{"compound": "monoclinic CsF6K2V", "space_group": "P21/c, #14", "method": "r2SCAN+U", "electron DOS mass mde [m₀]": 26, "effective DOS Nc (T = 300 K) [per cm³]": 3.3e+21, "gap to the next-higher conduction band in the same spin channel [eV]": 0.00, "E_CBM(opposite spin) − E_CBM [eV]": 1.24, "hole DOS effective mass [m₀]": 22, "effective density of states for holes at T = 300 K [per cm³]": 2.6e+21}
{"compound": "C18H14O2S2", "space_group": "P-1", "method": "r2SCAN+SOC", "VB spin splitting [meV]": 0.00, "spin-splitting coefficient αVB [eV Å]": 0.00, "spin splitting ΔCB [meV]": 0.00, "spin-splitting parameter α of the conduction band [eV Å]": 0.00}
{"compound": "orthorhombic Fr3H7Ru", "space_group": "Fmm2, #42", "method": "r2SCAN", "r2SCAN Eg w/o SOC [eV]": 2.42}
{"compound": "YCuGa6", "space_group": "P4/mmm", "method": "r2SCAN", "number of electrons in occupied 4d states per Y atom": 2.0, "yttrium 4d band centre (filled states only, Fermi level at zero) [eV]": -2.90, "number of electrons in occupied 3d states per Cu atom": 9.7, "copper 3d band centre (filled states only, Fermi level at zero) [eV]": -4.13, "number of electrons in occupied 4s states per Ga atom": 1.0, "gallium 4s band centre (filled states only, Fermi level at zero) [eV]": -7.26}